First-principles data

| formula | space group | case | method | remark | result |
|---|---|---|---|---|---|
| TiVGe2Si2 | F222 | +3.38% shear strain between [001] and [100] | rSCAN | - | calculated band gap E_g 0.0 eV |
| ordered Al₂S₁.₅Se₁.₅ | No. 10 | ε_[100] = +0.75%, uniaxial | MACE-MPA-0+D3(BJ) (machine-learned potential) | - | energy difference ΔE with respect to the unstrained lattice 0.386 meV per atom; tension-positive uniaxial stress 0.829 GPa |
| Mg2SnGeO6 | R3 | - | GGA-PBE | - | ΔE_f -2.1 eV per atom |
| NbRu₂Ti | No. 225 | - | LDA | doubtful | N(E) within ~0.2 eV of E_F 0.852 states/eV per atom |
| MoN₂Zr | No. 166 | - | GGA-PBE | - | cell length a 3.198 Å; lattice constant c 15.04 Å; D_calc 8.049 g/cm3; average nearest-neighbor distance 2.228 Å; shortest N–neighbor distance in the first coordination shell 2.225 Å; longest center-to-vertex distance in the N coordination polyhedron 2.238 Å |
| AlCCr₂ MAX phase | No. 194 | - | LDA | - | N(E) within ~0.2 eV of E_F 0.817 states/eV per atom |
| Al₂Nb | No. 139 | at p = 3 GPa | r²SCAN | - | cell volume per atom 16 Å3/atom |
| Cr2SbBi | P-6m2 | - | PET-OMat-S (machine-learned potential) | - | single-crystal elastic constant C44 65.56 GPa; Poisson's ratio (Voigt–Reuss–Hill average) 0.272; longitudinal acoustic velocity (polycrystalline average) 3.764 km s⁻¹; isotropic aggregate V_S 2.106 km s⁻¹; Debye temperature (elastic) 250.0 K |